Simulation summary

ωB97M-V//ωB97X-D3(BJ) predicts that gaseous Ti(OMe)2 (name: dimethoxotitanium) (remark: the singlet is spin-contaminated, so the true gap is probably about twice this) has a S–T gap E_singlet − E_triplet (without ZPVE) of 0.29 eV.

rev-vdW-DF2//r²SCAN+rVV10 gives the reaction [C5H7O2]* + Mo(C6H6)2 → [C5H7O2]Mo(C6H6)* + C6H6 at a full inhibitor layer of acetylacetone (enol) (bound by Hacac + OH* → C5H7O2* + H2O; 3.6 per nm²) on OH-terminated amorphous Al₂O₃ (7.2 OH nm⁻²) (supercell area of 1.11 nm²) (remark: not checked against measurements; a structure isn't fully relaxed; one patch of a glass that a learned potential made; the slab has a lower form) a reaction energy from the separated reactants to the separated products of 1.33 eV.

transition-state theory on HSE06-D3(BJ)//r²SCAN+rVV10 predicts that the reaction O-H* + HfI4 → O-HfI3* + HI at a full inhibitor layer of trimethoxy(propyl)silane (bound by Si(nPr)(OMe)3 + H* → SiC5H13O2* + CH4O; 2.8 per nm²), less one molecule per cell, on amorphous SiO2 with 4.1 OH per nm² (1.45 nm² cell, gas at 10 Pa) (remark: not checked against measurements; one patch of a glass that a learned potential made; the slab has a lower form; with estimated vibrations) has a log10 of the net turnover frequency in s⁻¹ at 150 °C, neglecting competing reactions of 4.0, a log10 of the net turnover frequency in s⁻¹ at 250 °C, neglecting competing reactions of 3.9 and a log10 of the net turnover frequency in s⁻¹ at 350 °C, neglecting competing reactions of 3.9.

DD-PBE0 predicts that N on O's site in amorphous In-Ga oxide (In:Ga = 1:2) (at an O site originally bonded to Ga at 1.89 Å, Ga at 2.10 Å, In at 2.21 Å, In at 2.24 Å, Fermi level at the conduction band minimum, against ½N2 and ½O2) (remark: a learned potential made the glass; not checked against measurements, and a related check on crystals missed; one site in one model) has a formation energy in charge state +1 of 5.62 eV and a formation energy in charge state -1 of 3.06 eV.

rev-vdW-DF2 gives an ordered monolayer of the thiol C10H5F17S (R-SH → RS* + ½ H2, R = 1H,1H,2H,2H-perfluorodecyl) on bare Au(111) (3.43 molecules per nm², 1 per cell) (remark: not checked against measurements; without the herringbone reconstruction) a bare-substrate work function of 5.47 eV.

PBE0-D3(BJ) gives the gas-phase reaction In(acnac) → In + acnac (acnac: 4-methylamino-3-penten-2-onato) an In-N bond length to the leaving ligand in the reactant of 2.305 Å, an In-O bond length to the leaving ligand in the reactant of 2.188 Å, a total Wiberg-Mayer bond order to the leaving ligand of 0.98, a net Bader charge on the leaving group in the reactant of -0.69 e and an electronic dissociation energy to unrelaxed fragments of 414 kJ mol⁻¹.

r2SCAN predicts that an O atom (bonded to 1 In and 3 Zn; 2.99 Å from the defect) at an O vacancy (charge 0; the missing O was bonded to 1 In and 3 Zn; nearest metals In at 1.9 Å, Zn at 2.0 Å, Zn at 2.5 Å, Zn at 2.6 Å and Zn at 3.3 Å) in amorphous ternary oxide containing indium and zinc in a mole ratio of 1 to 2 (remark: such values missed their lab check; a learned potential made the glass; the structure isn't a minimum in HSE06; includes a lasting rearrangement of the glass) has a ¹⁷O QCC (C_Q) of -0.99 MHz and an EFG asymmetry parameter η of 0.84.

r²SCAN+rVV10 gives a single Pt adatom on Pt(111) under 1.5% of biaxial compression (remark: this method missed its lab check on metal adatoms; the program warned about an electronic state) an atomic adsorption energy with respect to the isolated atom (negative means binding) of -4.718 eV.

ωB97X-D3(BJ) predicts that the product complex of the gas-phase abstraction WBr5 + CH3 → WBr4 + CH3Br (triplet) has a molar entropy at 298 K and 1 bar referenced to the isolated reactants of -139.8 J/(mol K), a sum of Hirshfeld charges on the atoms of the first reactant of -0.12 e and an excess of spin-up over spin-down electrons on the first reactant's atoms of 1.99.

PBEsol ΔSCF on r²SCAN+rVV10 geometries gives a C atom (bonded to 3 H and C; one of 3 alike) of intact adsorbed AlEt3 on β-Si3N4(0001) with 6.0 NH2 and 6.0 NH per nm² (coverage 0.67 per nm²) (remark: not checked against measurements) a C 1s XPS chemical shift vs. C bonded to 3 H and one C in gaseous triethylaluminium of -2.08 eV.

r²SCAN-D4//ωB97X-D3(BJ) gives the gas-phase ion-pair formation e⁻ + InCl2(dmae) → InCl2⁻ + dmae⁺ (rearranged) + e⁻ (dmae: 2-dimethylaminoethoxo) (remark: not checked against measurements) a thermodynamic energy threshold E_thr at 0 K of 5.61 eV.

rev-vdW-DF2 gives an ordered monolayer of the carboxylic acid C7H6O2 (R-COOH → RCOO* + ½ H2, R = phenyl) on pristine Cu(100) (packing density 5.26 molecules/nm², 2 per supercell) (remark: this kind of calculation missed its lab check; such changes were mostly too negative) a work function shift ΔΦ on coating of -1.28 eV.

LDA on r²SCAN+rVV10 geometries gives an unsupported 6-cation-layer HfO₂ (001) slab cleaved from the tetragonal P42/nmc phase (3.6 × 3.6 × 5.2 Å cell setting, bare surfaces, lateral lattice parameters relaxed, areas from the unrelaxed slab) (remark: not checked against measurements; the film left that phase as it relaxed, and what it became depends on the search) a slab energy in excess of the bulk crystal divided by the total area of both surfaces of 1.164 J m⁻², an energy with respect to the bulk monoclinic (P21/c) phase of 422.5 meV per cation and an absolute value of the vacuum-level discontinuity across the film of 0.00 eV.

CCSD(T)//ωB97X-D3(BJ) gives the SiCl(OH) + O⁺ + 2e⁻ channel in the electron ionization of gas-phase SiOCl(OH) (remark: not checked against measurements) a thermodynamic energy threshold E_thr at 0 K of 19.04 eV.

r2SCAN gives wurtzite AlN with 16.7% Mg and 8.33% Ta on the cation sublattice ((0001) layer biaxially strained by +1%, one Al₃₆Mg₈Ta₄N₄₈ quasirandom cell, no configurational averaging) (remark: the same calculation in r2SCAN+rVV10 missed its lab check) an electronic dielectric constant in the basal plane of 4.57 and an electronic dielectric constant along [0001] of 4.81.

PBEsol ΔSCF on r²SCAN+rVV10 geometries gives an N atom (in C8H25N4Ti, which has no bond to the surface; bonded to H, 2 C and Ti) of reacted Ti(NMe2)4 (turned into C8H25N4Ti (with H from the slab, with no bond to the surface)) on 1 ML H(fcc)/Ru(0001) (adsorbed at a surface density of 0.99 × 10¹⁴ per cm²) (remark: not checked against measurements; other products may be lower; the hole is probably overscreened in this small cell; a charge-transfer final state, so the main line may lie higher) a N 1s binding energy shift with respect to N bound to 2 C and one Ti in gas-phase TDMAT (work function of the adsorbate-free surface added) of 2.82 eV.

rev-vdW-DF2 predicts that the reaction W(Cp)* + H* → W* + CpH* on W(110) (remark: this method puts whole depositions too far uphill) has a ΔE of reaction with adsorbates at infinite separation of 0.55 eV.

rev-vdW-DF2 on r²SCAN+rVV10 geometries predicts that one cobalt atom on an unsupported 1H-WS₂ monolayer with two neighbouring sulfur vacancies on the upper side (remark: the same calculation in r2SCAN+rVV10 missed its lab check) has a maximum binding energy over all sites, relative to the free atom (positive = bound) of 4.01 eV, a transition-state energy for penetration relative to the free atom of -0.95 eV, a ΔE_min (ref. adatom on pristine sheet) of -1.51 eV and a transition-state energy for passing through the sheet, relative to an adatom on the pristine sheet of 1.56 eV.

r2SCAN predicts that an O atom (bonded to 2 In and 2 Ga; 2.94 Å from the defect) at an O vacancy holding two H (charge 0; as two H on metals; the missing O was bonded to 3 In and 1 Zn; nearest metals In at 2.1 Å, In at 2.3 Å, Zn at 2.3 Å, In at 2.4 Å and Zn at 2.9 Å) in InGaZnO₄ in the amorphous state (remark: not checked against measurements; a learned potential made the glass; includes a lasting rearrangement of the glass; with the core hole its sign may differ) has an initial-state O 1s core-level shift (CLS) from the mean O binding energy in the defect-free film of 0.12 eV and an O 1s binding energy shift without final-state effects, relative to the same atom in the absence of the defect of 0.00 eV.

LC-ωPBE-D3(BJ)/SMD//B3LYP-D4 gives OH⁻ attack on an InCl₂(H₂O)-SbH₂ cluster representing InSb with In–Sb bond rupture in aqueous medium (3 further explicit waters, etchant at 1 mol/L, an alternative to the lowest path found, hydrolysis) (remark: this method missed its lab check; the metal has fewer neighbors than in many solids, so may react far more easily than its film; the metal may hold too few waters; ωB97M-V's barriers on metals are below measured ones) a free energy of activation ΔG_act (25 °C, max. rise from reactants or any prior minimum) of 135.8 kJ mol⁻¹.

RPBE//rev-vdW-DF2 predicts that the reaction cyclo[CH₂CH₂CH₂CH₂CH₂]* → cyclo[CH₂CH₂CH₂CH₂CH]* + H* on Si-terminated CoSi₂(111) (remark: not checked against measurements) has a ΔE of reaction with adsorbates at infinite separation of 0.17 eV.

PBE0-D3(BJ)/SMD//B3LYP-D4 predicts that In-P bond oxidation in an aqueous medium with Br₂ as the oxidizing agent (InP represented by an In(OH)₂(H₂O)-PH₂ cluster) (3 further explicit waters, etchant at 1 mol/L) (remark: this method missed its lab check; includes the metal's uptake of water; the metal may hold too few waters) has a G(reactant complex) − G(separated reactants) at 25 °C of -1.2 kJ mol⁻¹ and a free energy of the product complex with respect to the isolated reactants at 25 °C of -290.8 kJ mol⁻¹.

RPBE gives Zn at the Σ13 (510) symmetric tilt grain boundary about [001] in bcc Mo (solute concentration at the boundary of 1 atom/0.76 nm²) (remark: only its sign in r2SCAN was checked against measurements) a solute-induced change in the work of separation per solute atom in the Rice-Wang model, solute staying where cleavage leaves it (negative = embrittling) of -1.19 eV.

HSE06 gives a vacancy of Ge in rutile GeO2 (space group P42/mnm) (charge 0, spin 1, about Cs symmetry, nucleus: O with 1 O at 1.23 Å and 2 Ge at 2.13 to 2.17 Å, 1.23 Å from the atom with the most spin) (remark: a lower, rearranged state exists; the state is in doubt; the ground state is unsure) a ¹⁷O principal hyperfine coupling constant (smallest in magnitude) of 25.5 MHz, a ¹⁷O principal hyperfine coupling constant (middle by magnitude) of -35.1 MHz, a largest-magnitude principal value of the ¹⁷O hyperfine tensor of -54.0 MHz and a core-polarization contribution to the ¹⁷O isotropic hyperfine coupling constant of 36.1 MHz.

HISS gives O interstitial near the o-HfO₂(100)/a-SiO₂ interface (1.3 Å into the amorphous SiO2 from interface 1, bonded to 1 O + 1 Si at charge 0, bonded to 1 Hf + 1 Si at charge -2) (remark: one site in one model; the same calculation in HSE06 missed its lab check) a thermodynamic transition level (0/-2) with respect to the valence band maximum of orthorhombic HfO₂ of 2.81 eV.

TASK on r²SCAN geometries gives InGaZnO₄ (R3m) doped with tantalum to 7.7×10²⁰ atoms/cm³ (6.25% of the gallium sites) (gallium and zinc occupying different crystal layers, neutral dopant superlattice, r2SCAN cell parameters of the undoped host, SOC excluded) (remark: not checked against measurements) a mean energy of the lowest Ta d level in the conduction band (above the valence band edge) of 4.23 eV, a bottom of the lowest Ta d level in the conduction band (above the valence band edge) of 4.14 eV, a top of the lowest Ta d level in the conduction band (above the valence band edge) of 4.28 eV, a filling of the lowest Ta d level in the conduction band of 0.0 % and a share on Ta of the lowest Ta d level in the conduction band of 58 %.

binary-encounter-Bethe (BEB) theory on Hartree-Fock orbitals with an ωB97M-V threshold predicts that gaseous CH2FCH=CH2 (name: 3-fluoropropene) has a peak total electron-impact ionisation cross-section of 7.80 Å².

PBEsol (partly with r²SCAN force constants) + T-matrix and Boltzmann transport predicts that As on Si's site in diamond cubic Si (space group Fd-3m) (charge +1, no free-carrier scattering, 1e20 defects/cm³) (remark: the same calculation in r2SCAN missed its lab check on dopants that give free carriers) has a suppression of the phonon thermal conductivity at 300 K of 35 % and an excess thermal resistivity at 300 K of 4.1 m K/kW.

CCSD(T)//ωB97X-D3(BJ) gives the AsCl₂⁻ + Cl dissociation channel of electron attachment to an isolated AsCl₃ molecule (remark: not checked against measurements; a ground state's spin is unsure) a thermodynamic energy threshold E_thr at 0 K of 1.33 eV.

PBE0-D3(BJ)//ωB97X-D3(BJ) predicts that gaseous V(OMe)2⁺ (triplet, cation of: dimethoxovanadium) (remark: the singlet is spin-contaminated, so the true gap is probably about twice this) has a S–T gap E_singlet − E_triplet (without ZPVE) of 0.34 eV.

ωB97M-V//ωB97X-D3(BJ) predicts that the gas-phase dissociation RhCp(C2H4)⁻ → Rh(C2H4) + Cp⁻ (remark: not checked against measurements) has a dissociation energy at 0 K of 2.39 eV.

scalar-relativistic r²SCAN predicts that an isolated pair of neutral Zr and Os atoms (lowest electronic state found, classical scattering by the repulsive part of the potential, Os striking Zr at rest, by laboratory energy) (remark: not checked against measurements) has a nuclear stopping cross-section Sn(E) at E = 309 eV of 636 eV Å², a nuclear stopping cross-section Sn(E) at E = 926 eV of 1310 eV Å², a nuclear stopping cross-section Sn(E) at E = 3085 eV of 2590 eV Å² and a nuclear stopping cross-section Sn(E) at E = 9256 eV of 4330 eV Å².